First-principles data

Task: estimate the AM05 result for Rb2Sb2STe3 [P1].
Answer: electron effective mass m* 0.82 m₀

Q: What does vdW-DF2 give for RbCsMgBr3Cl [Imm2]?
A: The electron effective mass m* is 0.36 m₀.